## In7N2P2Sb3 [R3m, rhombohedral]
PET-OMat-S (machine-learned potential) results
minimum optical phonon frequency ω_min at the Γ point (imaginary modes negative): 19.35 cm^-1

## GdBi2O4Cl [P4/mmm, tetragonal], ε_biax = -3% in the (001) plane
MACE-MPA-0 (machine-learned potential) results
minimum optical phonon frequency ω_min at the Γ point (imaginary modes negative): 59.26 cm^-1

## potassium uranate [Cmmm, orthorhombic]
GAM results
minimum optical phonon frequency ω_min at the Γ point (imaginary modes negative): -117.8 cm^-1
orientationally averaged electronic relative permittivity εr,∞: 3.086
n_avg (long-wavelength limit, mean over directions): 1.757

## C52H62Si2 [P-1, triclinic], at 1.5 GPa
rVV10 results
remark: doubtful: the cell isn't fully relaxed
minimum optical phonon frequency ω_min at the Γ point (imaginary modes negative): 31.23 cm^-1

## TaCo7 [Fm-3m, cubic]
PET-OMat-S (machine-learned potential) results
minimum optical phonon frequency ω_min at the Γ point (imaginary modes negative): 80.68 cm^-1

## Ca3SnNb2O9 [P-3m1, trigonal]
CHGNet 0.3.0 (machine-learned potential) results
minimum optical phonon frequency ω_min at the Γ point (imaginary modes negative): -151.5 cm^-1

## YFeC2 [Amm2, orthorhombic]
GGA-PBEsol results
minimum optical phonon frequency ω_min at the Γ point (imaginary modes negative): 197.3 cm^-1

## TaCrIr6 [P4/mmm, tetragonal]
LDA results
minimum optical phonon frequency ω_min at the Γ point (imaginary modes negative): 113.8 cm^-1

## TaVNi12In2 [I4/mmm, tetragonal]
PET-OMat-S (machine-learned potential) results
minimum optical phonon frequency ω_min at the Γ point (imaginary modes negative): 87.76 cm^-1

## C2H7N3O2 [P-1, triclinic], at 1 GPa
r2SCAN+D3(BJ) results
minimum optical phonon frequency ω_min at the Γ point (imaginary modes negative): 79.65 cm^-1

## β-indium monoselenide
r2SCAN+D3(BJ) results
minimum optical phonon frequency ω_min at the Γ point (imaginary modes negative): 17.57 cm^-1

## marcasite-type FeSe2 [Pnnm]
GGA-PBEsol results
minimum optical phonon frequency ω_min at the Γ point (imaginary modes negative): 148.9 cm^-1